First-principles data

crystal, symmetry, theory, elastic constant (C11) [GPa], elastic constant (C12) [GPa], elastic constant (C13) [GPa], elastic constant (C22) [GPa], elastic constant (C23) [GPa], elastic constant (C33) [GPa]
monoclinic AsP, P2₁/m, r²SCAN+rVV10, 11.1, 10.6, 12.7, 149, 26.1, 144